{"compound": "CN", "system": "(010) film, approximately 11 Å thick, with Ge on the outermost C sites", "method": "N12", "N(E) within ~0.2 eV of E_F [states/eV per atom]": 0.180}
{"compound": "tetragonal Hf5TaFe4", "space_group": "P4/mmm", "method": "r2SCAN", "N(E) within ~0.2 eV of E_F [states/eV per atom]": 0.421, "VRH shear modulus G [GPa]": 91.99, "E_VRH [GPa]": 234.2, "elastic tensor component C11 [GPa]": 340.6, "elastic tensor component C12 [GPa]": 81.61, "elastic tensor component C13 [GPa]": 106.8}
{"compound": "tetragonal Mg5Ga4Al4(100) slab", "space_group": "I4/m", "system": "d_slab = 7.7 Å", "method": "r2SCAN", "remark": "doubtful", "N(E) within ~0.2 eV of E_F [states/eV per atom]": 0.331}
{"compound": "tetragonal SrPtZn", "space_group": "P4/nmm", "method": "rev-vdW-DF2", "N(E) within ~0.2 eV of E_F [states/eV per atom]": 0.337}
{"compound": "tetragonal Pd2Cu(001) slab", "space_group": "I4/mmm", "system": "d_slab = 11.0 Å", "method": "PBEsol", "remark": "doubtful", "N(E) within ~0.2 eV of E_F [states/eV per atom]": 1.307}
{"compound": "monoclinic Ta3TiC3Si", "space_group": "Cm", "method": "HSE06", "N(E) within ~0.2 eV of E_F [states/eV per atom]": 0.275}
{"compound": "cubic ScAgZnAl", "space_group": "F-43m", "method": "r2SCAN", "N(E) within ~0.2 eV of E_F [states/eV per atom]": 0.282, "average band velocity magnitude at E_F [10⁵ m/s]": 8.504}
{"compound": "Ca2Pd2Au3", "space_group": "C2/m", "system": "(100) surface, 13.4 Å film", "method": "r2SCAN+SOC", "N(E) within ~0.2 eV of E_F [states/eV per atom]": 0.349}
{"compound": "hexagonal Fe3As(10-10) slab", "space_group": "P63/mmc", "system": "d_slab = 13.0 Å", "method": "PBEsol", "N(E) within ~0.2 eV of E_F [states/eV per atom]": 0.873, "spin polarization around the Fermi energy [%]": -8.99, "maximum site-projected spin moment [Bohr magnetons]": 2.514}
{"compound": "La5Ag4Cu", "space_group": "P4/mmm", "system": "(101) surface, 14.5 Å film", "method": "PBEsol", "N(E) within ~0.2 eV of E_F [states/eV per atom]": 1.007}
{"compound": "trigonal AuCu3Sn2Bi2(11-20) slab", "space_group": "P3m1", "system": "d_slab = 4.3 Å", "method": "r2SCAN", "remark": "doubtful", "N(E) within ~0.2 eV of E_F [states/eV per atom]": 0.320}
{"compound": "rhombohedral W2Co3Ni3", "space_group": "R32", "method": "HISS", "N(E) within ~0.2 eV of E_F [states/eV per atom]": 0.302}